According to r2SCAN+rVV10, a surface Ti atom (bonded to 4 O, and to O of the adsorbate; 1.5 Å below the adsorbate-free surface's top heavy atom) beside the adsorbed product of the step OH* + MeOH → OMe* + H2O on hydroxylated anatase TiO2(001) surface (4.7 terminal OH/nm²) (surface concentration Γ = 0.78 nm⁻²) (remark: the real surface's full reconstruction is left out; the product may have lower forms) has a minimum bond distance r_min(Ti–O) of 1.77 Å, a largest bond length d(Ti–O) of 2.02 Å and a substrate–adsorbate bond distance d(Ti–O) of 1.83 Å.

At the r2SCAN+rVV10 level, a Ti atom (bonded to 4 O, and to O of the surface) of intact adsorbed Ti(OMe)4 on hydroxyl-covered (0001) face of alpha-Al2O3 bearing 15.3 bridged OH groups per square nanometre (surface concentration Γ = 0.73 nm⁻²) shows a minimum bond distance r_min(Ti–O) of 1.83 Å, a largest bond length d(Ti–O) of 1.87 Å, a d(Ti–O_surf) of 2.24 Å and a height relative to the topmost heavy atom of the surface before adsorption of 2.4 Å.